First-principles data

crystal, symmetry, experimental value, theory, a-axis resistivity at 300 K [μΩ cm], resistivity ρb at T = 300 K [μΩ cm], ρ (I ∥ c) at 300 K [μΩ cm]
BaSrPdAg, Amm2, -, r2SCAN, 15, 20, 24
PtGe2, "Pnnm, No. 58", resistivity 28.2 μΩ cm, PBEsol with spin–orbit coupling, 30, 20, 42